DFT results

According to r²SCAN, Zr2CdIn [Cmmm] has a Drude plasma energy ħΩ_p of 4.21 eV, a vF,rms of 4.58 ×10⁵ m/s, a resistivity–mean free path product (ρλ) of 13.4 ×10⁻¹⁶ Ω m², a lowest plasma frequency ωp of 3.24 eV, a largest intraband plasma frequency of 4.72 eV and a ρλ product along the best axis of 10.6 ×10⁻¹⁶ Ω m². At the r²SCAN level, Y₆Au₂Se₃S [C2/m, No. 12] shows a Drude plasma energy ħΩ_p of 2.72 eV, a vF,rms of 3.91 ×10⁵ m/s, a resistivity–mean free path product (ρλ) of 28.0 ×10⁻¹⁶ Ω m², a lowest plasma frequency ωp of 2.16 eV, a largest intraband plasma frequency of 3.16 eV and a ρλ product along the best axis of 22.3 ×10⁻¹⁶ Ω m².